Q: What does r2SCAN meta-GGA give for post-perovskite CaRuO₃ (at T = 600 K)?
A: The third- to second-order force ratio F3/F2 in percent at classical thermal displacements is 21, the Γ_4ph as a percentage of Γ_total for heat-carrying phonons is 10 and the percentage contribution of tunneling to thermal conductivity is 6.

Task: estimate the r2SCAN+rVV10 result for Cs₃Nb₂Cl₉ in P6₃/mmc (at T = 300 K).
Answer: third- to second-order force ratio F3/F2 in percent at classical thermal displacements 21, Γ_4ph as a percentage of Γ_total for heat-carrying phonons 13 and percentage contribution of tunneling to thermal conductivity 19

Task: estimate the r2SCAN meta-GGA result for SrCaSn in Pnma (at T = 600 K).
Answer: third- to second-order force ratio F3/F2 in percent at classical thermal displacements 26, Γ_4ph as a percentage of Γ_total for heat-carrying phonons 19 and percentage contribution of tunneling to thermal conductivity 14

Q: What does r2SCAN+rVV10 give for Ba₄OI₆ in P6₃mc (at T = 300 K)?
A: The third- to second-order force ratio F3/F2 in percent at classical thermal displacements is 21, the Γ_4ph as a percentage of Γ_total for heat-carrying phonons is 11 and the percentage contribution of tunneling to thermal conductivity is 23.

Task: estimate the r2SCAN+U result for Co2SiO4 in Fd-3m (at 600 K).
Answer: third- to second-order force ratio F3/F2 in percent at classical thermal displacements 21, Γ_4ph as a percentage of Γ_total for heat-carrying phonons 9 and percentage contribution of tunneling to thermal conductivity 8

Q: What does r2SCAN meta-GGA give for InGaN₂ in Pmc2₁ (at T = 600 K)?
A: The third- to second-order force ratio F3/F2 in percent at classical thermal displacements is 22, the Γ_4ph as a percentage of Γ_total for heat-carrying phonons is 11 and the percentage contribution of tunneling to thermal conductivity is 0.00.

Q: What does r2SCAN+U give for MnF₃ in C2/c (at T = 300 K)?
A: The third- to second-order force ratio F3/F2 in percent at classical thermal displacements is 20, the Γ_4ph as a percentage of Γ_total for heat-carrying phonons is 11 and the percentage contribution of tunneling to thermal conductivity is 9.

Q: What does r2SCAN meta-GGA give for Zn₂SiO₄ phase III (at T = 600 K)?
A: The third- to second-order force ratio F3/F2 in percent at classical thermal displacements is 21, the Γ_4ph as a percentage of Γ_total for heat-carrying phonons is 18 and the percentage contribution of tunneling to thermal conductivity is 7.

Q: What does r2SCAN meta-GGA give for Tb2O2S in P-3m1 (at 300 K)?
A: The third- to second-order force ratio F3/F2 in percent at classical thermal displacements is 14, the Γ_4ph as a percentage of Γ_total for heat-carrying phonons is 4 and the percentage contribution of tunneling to thermal conductivity is 1.

Q: What does r2SCAN meta-GGA give for BaCdPF in P4/nmm (at T = 300 K)?
A: The third- to second-order force ratio F3/F2 in percent at classical thermal displacements is 22, the Γ_4ph as a percentage of Γ_total for heat-carrying phonons is 10 and the percentage contribution of tunneling to thermal conductivity is 3.

Q: What does r2SCAN+rVV10 give for BeCdSn₂As₄ in I4̄2m (at T = 300 K)?
A: The third- to second-order force ratio F3/F2 in percent at classical thermal displacements is 18, the Γ_4ph as a percentage of Γ_total for heat-carrying phonons is 13 and the percentage contribution of tunneling to thermal conductivity is 1.

Q: What does r2SCAN meta-GGA give for Mo₂C in Pbcn (at T = 300 K)?
A: The third- to second-order force ratio F3/F2 in percent at classical thermal displacements is 14, the Γ_4ph as a percentage of Γ_total for heat-carrying phonons is 3 and the percentage contribution of tunneling to thermal conductivity is 1.